At the rev-vdW-DF2 level, SiH(CH3)3(ads) → Si(CH3)3(ads) + H(ads) on acetylacetonate-covered Ru(0001) (2.5 ligands/nm²) (1.59 nm² cell, acac: acetylacetonate) (remark: this method missed its lab check on clean surfaces' barriers; the barrier may be far too high, as the top wasn't joined to the reactant; no saddle, as the path falls straight to the products) shows an activation energy along the proposed path, from the adsorbed reactant of 0.42 eV.

At the transition-state theory on PBEsol level, a single Nb adatom at a triangular-microfacet step edge (B step) on the (0001) face of Ti (remark: the same calculation in r2SCAN+rVV10 missed its lab check on barriers; the adatom is metastable, as it's lower once it enters or rearranges the surface; the prefactor is assumed, and may be tenfold off; only a scale, as the barrier is under 3 kT) shows a single-path rate of adatom descent at the step via atomic exchange at 400 °C of 2.4e+11 s⁻¹.

According to r²SCAN+rVV10, the ligand transfer F* + Al(CH3)3 → CH3* + AlF(CH3)2, which hands CH3 to a top Hf atom (originally bonded to 5 F and 3 O; already with 1 CH3 in place of as many F) on fluorinated (-111)-oriented slab of monoclinic HfO2 with 18.3 × 10¹⁴ fluorine atoms per cm² (1.31 nm² cell) (remark: this method missed its lab check on barriers; a higher saddle may lie on the way; a surface atom is also pulled from its site; the starting surface has a lower form; the surface is metastable, as it has a lower form) has an E(TS) − E(adsorbed state) of 0.83 eV, a ΔETS (relative to the separated reactants) of 0.01 eV and a reverse barrier from the adsorbed products of 1.47 eV.

At the harmonic transition-state theory on optB88-vdW//rev-vdW-DF2 level, the reaction BN(C(CH3)(NCH3))(CH3)* → Me-amd* + B* on Co(0001) (Me-amd: N,N'-dimethylacetamidinate) (remark: the same calculation in rev-vdW-DF2 missed its lab check on barriers) shows a log10(kf/s⁻¹) at 200 °C of -3.7, a log10(kf/s⁻¹) at 300 °C of -0.9, a log10(kf/s⁻¹) at 400 °C of 1.1 and a log10 kb (s⁻¹ per site, unit coverages) at 300 °C of 9.6.

At the ωB97X-D3(BJ) level, the homogeneous gas reaction in which BBr3 and Al(C2H5)3 swap ligands to yield BBr2CH2CH3 and Al(C2H5)2Br shows a length of the newly formed B–C bond in the first product of 1.56 Å, a Mayer bond order of the new B-C bond in the first product of 1.17, a Hirshfeld charge q(B) in the first product of 0.14 e, a r(Al–Br) for the bond formed in the second product of 2.27 Å, a Mayer bond order of the second product's new aluminum–bromine bond of 1.12 and a Hirshfeld atomic charge of Al in the second reaction product of 0.54 e.

At the DFT-HSE06 level, interstitial Co in stibnite Sb2S3 (Pnma) (remark: a lower state may be missing; a charge may not be stable; a further charge may be stable; this method missed its lab check) shows a lowest stable charge state q of -5 e.

At the ωB97M-V/SMD//B3LYP-D4 level, the aqueous cleavage of the In-O bond of In(OH)2(H2O)-OIn(OH)2(H2O) (a cluster model of In2O3) by acetic acid (3 further explicit waters, etchant at 1 mol/L, a path on which the metal first binds the new group) (remark: this method missed its lab check; includes the metal's uptake of water; the metal may hold too few waters; forms with a further bridge, which can be much lower, were left out) shows an electronic energy change on forming the reactant complex from the isolated reactants of -143.1 kJ mol⁻¹, a ΔEel(INT1, bond intact, new non-aqua ligand on the metal) vs. separated reactants of -159.4 kJ mol⁻¹, an E_elec of the In–O bond-forming transition state TS2 relative to the sum of the isolated reactant energies of -130.6 kJ mol⁻¹, a ΔEel of INT2 vs. separated reactants (scissile bond intact, new non-aqua ligand on the metal) of -153.7 kJ mol⁻¹ and a ΔEel of the In–O bond-breaking transition state TS3 vs. separated reactants of -131.6 kJ mol⁻¹.

At the DFT-HSE06 level, Si_3≡Si• with added SH near the interface of Al2O3 on Si(001) (0.9 Å into the Si from interface 1, the upper (001) face of Si against Al2O3) (remark: one site in one model; the site was built around H, so may be tight; a lower structure may be missing; the passivant also bonds to other atoms; not checked against measurements) shows a passivation reaction energy (negative if exothermic) exchanging atoms with orthorhombic S8 and H2 molecules (Fermi level at mid-gap of Si) of -0.35 eV and a reaction energy for passivation by H2S with release of 1/2 H2 (EF at Si mid-gap, negative = exothermic) of 0.08 eV.